compound, symmetry, measured, theory, remark, net magnetic moment [μB/atom]
strontium chromium nitride Sr3CrN3, P63/m, -, DFT (r2SCAN), -, 0.00
Ca5V3O12, Pnma, -, DFT (r2SCAN), the magnetic order is undecided, 0.05
KSbB2O6, Cc, -, DFT (r2SCAN), -, 0.00
HfCr2B2, I4/mmm, -, DFT (r2SCAN), -, 0.00
spinel ZnFe2O4, Fd-3m, -, r2SCAN+U, -, 0.00
Fe6AlGe, P4/mmm, -, DFT (r2SCAN), -, 1.84
struvite-(K) (KMgPO4·6H2O), -, -, r2SCAN+rVV10, -, 0.00
calcium iridium germanide Ca2Ir2Ge, Immm, -, DFT (r2SCAN), -, 0.00
CdAsP, Pna21, -, hybrid DFT (HSE06), -, 0.00
iron silicide Fe5Si3, R-3m, "Fe5Si3 (D8_8 (Mn5Si3 type), P63/mcm): saturation moment per atom = 0.606 μB (0 K)", DFT (r2SCAN), -, 0.00
Ge4SeS3, P-1, -, DFT (r2SCAN), -, 0.00
defect chalcopyrite CdIn2Te4, -, -, HSEsol, -, 0.00
lead bismuth selenide Pb7Bi4Se13, C2/m, -, r2SCAN+rVV10, -, 0.00
yttrium hafnium nitride YHf3N4, P63/mmc, -, DFT (r2SCAN), -, 0.00
yttrium iron aluminum boride YFe2Al2B, P4/mmm, -, DFT (r2SCAN), -, 0.00
As2Cl4, P-1, -, rev-vdW-DF2, -, 0.00
vanadium hydride VH2, I4/mmm, -, DFT (r2SCAN), -, 0.00
CaNiSi2O6, C2/c, -, r2SCAN+U, -, 0.00
t-Na3PS4, -, -, r2SCAN+rVV10, -, 0.00
zirconium molybdenum nitride ZrMo3N4, Pm-3m, -, DFT (r2SCAN), -, 0.08
titanium zinc nitride Ti3ZnN, Cmcm, -, DFT (r2SCAN), -, 0.00
zirconium chloride ZrCl4, P2/c, -, optB86b-vdW, -, 0.00
tantalum chromium nitride Ta3Cr3N, Fd-3m, -, DFT (r2SCAN), -, 0.11
lithium strontium phosphide Li4Sr3P4, Immm, -, r2SCAN+rVV10, -, 0.00